Simulation summary

orthorhombic HfFe₄Si₂(211) slab in Pnnm; r2SCAN; surface energy 2.2 J/m2
tetragonal CuAlSi₂N₄(101) slab in I4̄; r2SCAN (remark: may be polar); surface energy 2.5 J/m2
orthorhombic CeFe₂BeB₅(011) slab in Imm2; r2SCAN; surface energy 2.2 J/m2
rhombohedral Y₂Mn₃Ge(0001) slab in R3̄m; r2SCAN; surface energy 1.2 J/m2
tetragonal Ba₈Ta₉O₂₇(101) slab in P4/mmm; r2SCAN; surface energy 1.3 J/m2
SmGdCrNiSi4 in Pmmn, (012) surface; r2SCAN; surface energy 1.6 J/m2
BiRh2O6 in Pnnm, (100) surface; r2SCAN; surface energy 1.2 J/m2
tetragonal Fe₄Co₃Ni(421) slab in P4/mmm; r2SCAN; surface energy 2.7 J/m2
cubic VCo(211) slab in Pm3̄m; r2SCAN+rVV10; surface energy 3.3 J/m2
orthorhombic ZrReN₂(010) slab in Pnma; PBEsol; surface energy 1.7 J/m2
NiFe2O4 in Pmma, (100) surface; r2SCAN+U (remark: may be polar); surface energy 1.8 J/m2
rhombohedral Sr₂NiPd₆(0001) slab in R3̄m; r2SCAN; surface energy 1.0 J/m2
monoclinic CuCoSe₂(001) slab in Cm; r2SCAN; surface energy 0.3 J/m2
Mn6PtSi in P-6m2, (10-10) surface; r2SCAN; surface energy 1.6 J/m2
TiAl3-type VPd₃(001) slab; r2SCAN; surface energy 2.0 J/m2
cubic Mn₂NbAl(331) slab in Fm3̄m; PBEsol; surface energy 2.8 J/m2
monoclinic Ba₂Mn₂O₅(101) slab in C2; r2SCAN; surface energy 1.0 J/m2
HgCoF6 in Fm-3m, (111) surface; r2SCAN; surface energy 0.1 J/m2
triclinic La₆Mg₅Ti₅O₂₄(101̄) slab in P1̄; r2SCAN; surface energy 1.1 J/m2
tetragonal CrNb₅O₄(112) slab in P4/mmm, nonmagnetic calculation; r2SCAN; surface energy 1.9 J/m2
allabogdanite (Fe2P) in Pnma, (100) surface; r2SCAN; surface energy 1.6 J/m2
triclinic Na₆Li₆Hf₄Ti₃S₁₈(001) slab in P1̄; r2SCAN; surface energy 0.3 J/m2
trigonal CrRu₃Si₂(101̄3) slab in P3̄m1; r2SCAN; surface energy 2.5 J/m2
monoclinic Ru₂OBr₂Cl₄(010) slab in Cm; r2SCAN+rVV10; surface energy 0.9 J/m2